tetragonal magnesium cadmium oxide (Mg2Cd3O5) (I4/mmm, No. 139), lattice fixed to that of Mg2Zn3O5
functional: SCAN
computed energy gap: 0.92 eV

trigonal Pd-Cu-Sn compound Pd2CuSn2 (P-3m1, No. 164)
functional: PET-OMat-S (machine-learned potential)
remark: without LO-TO splitting
highest-frequency Γ mode without LO–TO splitting: 173 cm^-1

WPd3 (I4/mmm), +2% uniaxial strain along [110]
functional: EAM (force field)
lowest optical phonon frequency at Γ (imaginary shown as negative): 114.3 cm^-1

trigonal Zr3SnSTe7 (P3m1, No. 156)
functional: r2SCAN+rVV10
remark: without LO-TO splitting
highest-frequency Γ mode without LO–TO splitting: 269 cm^-1

SrCaAu2P2 (P-3m1)
functional: DFT-PBEsol
K0: 76 GPa

monoclinic CaC2N2Se2 (C2/c, No. 15)
functional: DFT-r2SCAN
lowest optical phonon frequency at Γ (imaginary shown as negative): 51.09 cm^-1
mean electronic dielectric constant ε∞: 3.781
zero-frequency electronic refractive index (directional average): 1.945

La2GeTiO6 (R-3)
functional: MACE-MPA-0 (machine-learned potential)
elastic tensor component C44: 23.32 GPa
VRH Poisson's ratio: 0.376
isotropic aggregate VP: 5.347 km s⁻¹
transverse elastic wave velocity in the polycrystal: 2.382 km s⁻¹
elastic Debye temperature θD: 334.4 K

CaNbNO2 (I4cm)
functional: DFT-HSE06
atomic volume: 12.4 A^3/atom